Computed values

Compound	Functional	Remark	Thermodynamic energy threshold E_thr at 0 K [eV]
gas-phase dissociative electron attachment e⁻ + B(CH2SiMe3)Cl2 → B(CH2SiMe3)Cl + Cl⁻	B2GP-PLYP-D3(BJ)//ωB97X-D3(BJ)	not checked against measurements	1.65
gas-phase electron-impact dissociative ionization SiH2Br + e⁻ → H⁺ + SiHBr + 2e⁻	CCSD(T)//ωB97X-D3(BJ)	not checked against measurements	16.08